Computed values

Crystal	Symmetry	Case	Theory	Result
Ta2AlC MAX phase	P63/mmc	aluminum-site silicon (Si_Al), substituted fraction x = 1/8	SevenNet-0 (machine-learned potential)	substitution energy -0.22 eV
Ti4Co3IrGe4	Pm	-	PET-OMat-S (machine-learned potential)	ΔEf -0.64 eV atom⁻¹